Simulation summary

With PET-OMat-S (machine-learned potential), we obtain for Ge3As4 in Fd-3m a ν (Hill average) of 0.396, a polycrystalline longitudinal elastic wave velocity vl of 3.691 km s⁻¹, a polycrystalline shear wave velocity of 1.533 km s⁻¹ and a Debye temperature from elastic wave velocities of 181.3 K.

Calculations on Al4C2SSe in I-4 (+3.6% shear strain between [100] and [001]) with DFT (PBEsol) (remark: doubtful) yield an average high-frequency dielectric constant of 7.091 and a static refractive index n(0) averaged over directions of 2.663.